Calculated properties

We ran transition-state theory on r2SCAN+rVV10 on the reaction [C2H3O2]* + HfCp2Me2 → Me* + [C2H3O2]Hf(C5H5)2Me (HfCp2Me2 = bis(cyclopentadienyl)dimethylhafnium) at a full inhibitor layer of acetic acid (bound by AcOH + NH2* → C2H3O2* + NH3; 4.3 per nm²) on a-Si₃N₄ surface bearing 4.3 NH₂ groups and 4.3 NH groups per nm² (1.16 nm² surface unit cell, gas-phase pressure of 10 Pa) (remark: not checked against measurements; from a constrained structure, not a true saddle; its edge-sharing tetrahedra may be unusually reactive; one patch of a glass that a learned potential made; other bonds change too; the slab has a lower form; the true top may be higher; with estimated vibrations) and found that its log10 of the forward prefactor in s⁻¹ at 250 °C, with the adsorbed state as the initial state is 10.9 and its log10 of the surface reaction rate constant relative to the adsorbed state, k in s⁻¹, T = 250 °C is -13.3. When a freestanding (110) thin film (t = 0.4 nm) of CoAl (cobalt aluminide) [Pm3̄m, no. 221] (d = 2 ML, current parallel to [11̄0], T = 300 K) is calculated with DFT-PBEsol (remark: not checked against measurements; functionals differ widely on its moments), the ballistic conductance per unit width for a Fermi level shift of -0.2 eV is 8.30 G₀/nm, the ballistic conductance per unit width for a Fermi level shift of -0.1 eV is 7.58 G₀/nm, the ballistic conductance per unit width for a Fermi level shift of +0.1 eV is 6.77 G₀/nm and the ballistic conductance per unit width for a Fermi level shift of +0.2 eV is 5.98 G₀/nm. When aniline adsorbed on bare GaN(10-10) (undissociated, 1.01 molecules/nm²) is calculated with HSE06-D3//r2SCAN+rVV10 (remark: not checked against measurements), the ΔE_ads (negative means binding) is -2.14 eV. When the band of the antisymmetric Si-H stretch of SiH2 bonded to Cl and Ge (one mode per cell) at the reacting site after the step SiH2Cl2(g) → SiH2Cl* + Cl* (at the two atoms of one dimer (bare Si and bare Ge)) on Si(001)-(2×1) slab with the remaining surface sites passivated by hydrogen (cell area 2.4 nm²) is calculated with r2SCAN+rVV10 (remark: the product may have lower forms), the harmonic frequency is 2211 cm⁻¹, the anharmonic frequency (Morse estimate) is 2132 cm⁻¹ and the harmonic freq. (deuterated, H → D) is 1599 cm⁻¹. We ran LAK + Landauer transport on the Σ25 (710)[001] symmetric tilt grain boundary in bcc W (remark: the same calculation in r2SCAN missed its lab check) and found that its AR is 0.785 fΩ m², its average electron reflection coefficient is 38.0 % and its conductance per area from the Landauer formula is 0.4834 ×10¹⁵ S/m². We ran DFT-r2SCAN on a Ga atom (bonded to 4 O; 3.61 Å from the defect) at an O vacancy holding one H (charge -1; as H on metal; the missing O was bonded to 3 In and 1 Ga; nearest metals In at 1.6 Å, In at 1.8 Å, In at 2.2 Å, Zn at 3.5 Å and Ga at 3.6 Å) in amorphous InGaZnO4 (remark: not checked against measurements; a learned potential made the glass; metals trap two of the electrons, and in HSE06 such forms are almost never as stable as charge +1; without the cell's charged background, about 0.2 eV higher per unit of positive charge; with the core hole its sign may differ) and found that its initial-state chemical shift of the Ga 1s binding energy from its mean in the defect-free film is -0.01 eV and its Ga 1s BE shift (initial state only, same atom, defective minus pristine) is 0.09 eV. We ran r2SCAN+rVV10//rev-vdW-DF2 on PH adsorbed on Mo(110) (remark: the same calculation in rev-vdW-DF2 missed its lab check) and found that its E_f (vs. PH₃(g), H₂(g)) is -2.60 eV. We ran rev-vdW-DF2//r2SCAN+rVV10 on the reaction H2(g) + Cl* → H* + HCl(g) (exchange with a surface group; the two bonds swap partners) at a surface Sn atom next to Ge on chlorine-covered germanium (001) 2×1 surface (2.56 nm² surface cell) (remark: not checked against measurements) and found that its surface reaction barrier from the adsorbed reactant, E_act is 1.57 eV, its transition-state energy relative to the separated reactants is 1.54 eV, its barrier for the back reaction of the adsorbed products is 1.01 eV and its Ea,overall incl. desorption (largest energy increase from any state to a later one) is 1.57 eV. We ran DFT-PBEsol on silicon-doped Hf₀.₅Zr₀.₅O₂ in the polar Pca2_1 phase, Si on 6.25% of cation sites (zero stress, single Hf₁₅Zr₁₅Si₂O₆₄ SQS, homogeneous polarization switching via the tetragonal phase) (remark: not checked against measurements; the tetragonal structure is distorted) and found that its ferroelectric switching barrier is 19.9 meV per formula unit, its end-point energy difference of the switching path (final minus initial) at fixed dopant arrangement is 3.6 meV per formula unit and its spontaneous polarisation along c, taken as half the switched charge is 43.1 μC/cm2. When a single tungsten atom on the (111) face of rhodium is calculated with DFT-PBEsol (remark: the same calculation in r2SCAN+rVV10 missed its lab check on metal adatoms), the adsorption energy relative to the free atom (negative = bound) is -7.266 eV. We ran r2SCAN-D4//PBE0-D3(BJ) on the gas-phase reaction Hf(iPr)4 → Hf(iPr)3 + iPr (remark: not checked against measurements) and found that its enthalpy of bond dissociation at 298 K is 275.7 kJ mol⁻¹. When the reaction H* + H* → H2(g) (recombinative desorption) at neighbouring atoms of two dimers in one row (Si-H and Si-H) on H:Si₀.₅Ge₀.₅(001)-2×1 (2.46 nm² surface cell) is calculated with transition-state theory on rev-vdW-DF2//r2SCAN+rVV10 (remark: r2SCAN+rVV10 missed its lab check on barriers; one random arrangement of the alloy), the log10 of the rate coefficient for crossing the barrier, in s⁻¹, at 400 °C is -1.3, the log10 of the rate coefficient for crossing the barrier, in s⁻¹, at 600 °C is 2.3, the log10 of the rate coefficient for crossing the barrier, in s⁻¹, at 800 °C is 4.5 and the log10 of the rate coefficient for crossing the barrier, in s⁻¹, at 1000 °C is 6.1. We ran DFT-HSE06 on a stack of nitrided SiO2 on Si(110) (interface no. 2) (remark: one small model of the interface; this method missed its lab check) and found that its hole barrier from Si into amorphous SiO₂ (VBM of Si minus VBM of amorphous SiO₂) is 3.64 eV and its E_CBM(a-SiO₂) − E_CBM(Si) is 2.70 eV. When the reaction O-[C4H12NSi]* + WCl5 → O-WCl4* + [C4H12NSi]Cl at a full inhibitor layer of bis(dimethylamino)dimethylsilane (bound by SiMe2(NMe2)2 + H* → SiC4H12N* + C2H7N; 2.1 per nm²) on amorphous SiO2 with 4.1 OH per nm² (1.45 nm² cell, gas at 10 Pa) is calculated with transition-state theory on HSE06-D3(BJ)//r2SCAN+rVV10 (remark: not checked against measurements; one patch of a glass that a learned potential made; the slab has a lower form; with estimated vibrations), the log10 of the surface reaction rate constant relative to the adsorbed state, k in s⁻¹, T = 400 °C is -9.7. We ran r2SCAN ΔSCF on HSE06 geometries on a Zn atom (bonded to 4 O at 1.89 to 2.19 Å; 2.9 Å from the defect's centre; 0.4 Å into the amorphous InGa3Zn2O8 from the interface) at an O vacancy with added 2 H (charge +4; 1.1 Å into the amorphous Al2O3 from the interface) in a stack of amorphous Al₂O₃ film on amorphous InGa₃Zn₂O₈ (remark: atoms' shifts narrowly missed their lab check; one small model of the interface; includes a wider rearrangement of the stack; atoms move off their sites; the passivant doesn't stay bonded at the defect) and found that its Zn 2p core-level shift relative to the same atom in the defect-free structure is 1.35 eV. When the reaction [C5H7O2]* + Mo(C6H6)2 → [C5H7O2]Mo(C6H6)* + C6H6 at a full inhibitor layer of acetylacetone (enol) (bound by Hacac → C5H7O2* + ½ H2; 3.4 per nm²) on bare TiN(100) (1.78 nm² cell, gas at 10 Pa) is calculated with transition-state theory on optB88-vdW//r2SCAN+rVV10 (remark: not checked against measurements; a higher saddle may lie on the way; a spectator ligand has slipped on or left its metal; a structure isn't fully relaxed; an unconfirmed saddle; with estimated vibrations), the log10 of the reaction probability per impingement at T = 250 °C is -35.3. When the gas-phase reaction [ZnMe(NEtMe)]2 → 2 ZnMe(NEtMe) is calculated with a collision-limit estimate on ωB97M(2)//PBE0-D3(BJ) (remark: not checked against measurements), the log10(k∞,max/s⁻¹) at 200 °C is 5.0, the log10(k∞,max/s⁻¹) at 300 °C is 7.6 and the log10(k∞,max/s⁻¹) at 400 °C is 9.4. When the aqueous cleavage of the Si-O bond of Si(OSiH3)3-OH (a cluster model of SiO2) by HCl (3 further explicit waters, etchant at 1 mol/L, its parts already together, direct path with no adduct) is calculated with LC-ωPBE-D3(BJ)/SMD//B3LYP-D4 (remark: this method missed its lab check; the change with temperature is unreliable), the per-bond log10 TST rate (rate in s⁻¹) for 1 M preassociated etchant at T = 80 °C is -0.1. We ran r2SCAN+rVV10 on wz-AlN:Zn,V with 25% Zn and 12.5% V as percentages of all cation sites (zero external stress, single Al₃₀Zn₁₂V₆N₄₈ SQS cell, lowest-lying free (unconstrained) switching path found, 48-f.u. cell) (remark: not checked against measurements) and found that its ferroelectric switching barrier is 68.9 meV per formula unit. When gaseous VBr4 (name: vanadium tetrabromide) is calculated with ωB97X-D3(BJ), the Hirshfeld charge on V is 0.23 e, the per-atom Br Hirshfeld charge is -0.06 e, the spin population (Hirshfeld) of the vanadium atom is 0.97 and the Hirshfeld spin population ρ_spin of each Br is 0.01. When S on the O site (SO) in monoclinic zirconia (O site, CN = 3 (Zr), d_avg = 2.09 Å, M = 0 μB (q = +4), 1 μB (q = +3)) is calculated with DD-r2SCAN (remark: it has rearranged away from the named sites; one charge is never the lowest (negative U); a lower electronic state was found; one vibration describes it poorly; the host also self-traps holes; such barriers missed their lab check, and real ones can be far lower), the classical activation energy for hole capture at charge +3, from the CC diagram is 0.01 eV and the Eb (Marcus), hole capture, q = +3 is 0.01 eV. When the Ni–Xe pair (neutral atoms, isolated) (lowest-energy spin-unrestricted solution found) is calculated with scalar-relativistic r2SCAN (remark: spin-contaminated, so the true ground state's may differ), the number of spin-up minus spin-down electrons with the atoms 0.4 Å apart is 0.00 and the number of spin-up minus spin-down electrons with the atoms 0.7 Å apart is 0.00. When the gas-phase dissociative electron attachment e⁻ + TaCl(NH2) → TaCl⁻ + NH2 is calculated with PBE0-D3(BJ)//ωB97X-D3(BJ) (remark: not checked against measurements; a ground state's spin is unsure), the thermodynamic energy threshold E_thr at 0 K is 3.43 eV. When the elementary step NHCHCHNH* → NHCHCHN* + H* at the Al/Ni-terminated (110) surface of NiAl is calculated with rev-vdW-DF2 (remark: this method missed its lab check), the intrinsic activation energy of the surface step, from the adsorbed reactant is 0.92 eV and the ETS − E(gas-phase reactant) is -1.34 eV. When gaseous IrCp(thf)⁻ (quartet, in loosely held pieces, anion of: (cyclopentadienyl)(tetrahydrofuran)iridium) is calculated with ωB97M-V//ωB97X-D3(BJ) (remark: a ground state's spin is unsure), the doublet–quartet electronic energy gap (ED − EQ) is 0.12 eV. When a surface Ir atom (bonded to 9 Ir, and to 2 C and Co of the adsorbate; 0.2 Å above the adsorbate-free surface's top heavy atom) beside intact adsorbed CoCp2 on bare (111)-oriented iridium surface (0.98 nm⁻² coverage) is calculated with r2SCAN+rVV10 (remark: partly dissociated, with a bond stretched by over 18%), the minimum bond distance r_min(Ir–Ir) is 2.70 Å, the maximum Ir–Ir bond length is 2.86 Å, the interatomic distance of the Ir-C bond (substrate to adsorbate) is 2.34 Å and the interatomic distance of the Ir-Co bond (substrate to adsorbate) is 2.61 Å. We ran r2SCAN+rVV10 on HfO₂ in the monoclinic P21/c phase (εxx = εyy = -3% referred to the polar phase's (101) plane, this phase's own lowest-energy orientation) (remark: the monoclinic phase is strongly distorted) and found that its mass density is 10.204 g/cm³ and its effective IR-active phonon frequency is 286 cm⁻¹. When the displacement of 3 H₂O from [Pb(NH₃)(H₂O)₅]²⁺(aq) by NH₃(aq) to form [Pb(NH₃)₂(H₂O)₂]²⁺(aq) is calculated with LC-ωPBE-D3(BJ)/SMD//B3LYP-D4 with no outer waters (remark: the same calculation in ωB97M-V/SMD missed its lab check; the method's mean absolute error on like measurements is 8.8 log units), the log10 of the complex formation constant at 25 °C is 6.8. When SrAl₂Ge₂ (strontium aluminum germanide) [P3̄m1, no. 164] (r2SCAN-optimized geometry) is calculated with DFT-HSE06 (remark: its Fermi surface is small, so slight doping could change this greatly; it has a gap, or nearly one, in some functional, so may be no metal; it may really have a gap in this method), the ρ₀λ product along a (constant mean free path approximation) is 555 ×10⁻¹⁶ Ω m², the ρ₀λ product along c (constant mean free path approximation) is 1550 ×10⁻¹⁶ Ω m² and the ρλ product (constant mean free path, from the direction-averaged conductivity) is 706 ×10⁻¹⁶ Ω m². When cadmium-doped o-HfO₂ (Pbcn), dopant content 3.12% of cation sites, compensating oxygen-vacancy content 1.56% of oxygen sites (zero stress, one Hf₃₁CdO₆₃ special quasirandom structure (SQS)) is calculated with r2SCAN+rVV10 (remark: not checked against measurements), the shortest lattice parameter of the pseudocubic cell is 4.911 Å, the intermediate pseudo-cubic cell parameter is 5.212 Å and the longest pseudocubic lattice constant is 5.704 Å. When polar orthorhombic (Pca21) ZrO2 with S on 3.12% of the anion sites (fully relaxed (zero stress), Zr₃₂O₆₂S₂ supercell, single ferroelectric domain, Voigt axes 1 ∥ long lattice vector and 3 ∥ P counted from fluorite) is calculated with DFT (LDA) (remark: not checked against measurements), the piezoelectric tensor element e33 is -1.84 C m⁻², the piezoelectric tensor element e31 is -1.05 C m⁻², the piezoelectric tensor element e32 is -1.69 C m⁻², the piezoelectric tensor element e15 is -0.18 C m⁻² and the piezoelectric tensor element e24 is 0.72 C m⁻². We ran r2SCAN+rVV10 on the 180° domain wall on (10-10) in R3c LiNbO3 (the X wall, at -3% biaxial strain across the polar axis) (remark: not checked against measurements; the cell's two walls differ) and found that its areal energy density of the domain wall is 216.1 mJ/m², its DW migration barrier (whole wall, one step) is 40.6 mJ/m² and its electric field that suppresses the barrier to collective motion of the entire domain wall at 0 K is 6.9 MV/cm.